cobalt metastannate in R-3, uniaxial strain ε = -1% along [0001]; PET-OMat-S (machine-learned potential); V/N: 12 Å³ per atom
SrVAsO6 in P312; r2SCAN meta-GGA (remark: doubtful); harmonic average of the effective mass of holes over crystal directions: 6.564 m0